r2SCAN ΔSCF on r2SCAN+rVV10 geometries run on SiO2(101) (α-cristobalite, single SiOH: 4.9 nm⁻²), C atom (in C2H4O; bonded to H, O and C, and to O of the surface) of reacted MeCHO (turned into C2H5O2 (with OH from the slab, on Si)), surface coverage 0.61 nm⁻² (remark: its lab check passed, but had no case like this; other products may be lower) finished: C 1s XPS peak position on a binding-energy scale zeroed at the adsorbate-free surface's vacuum level and calibrated with one measured line = 293.89 eV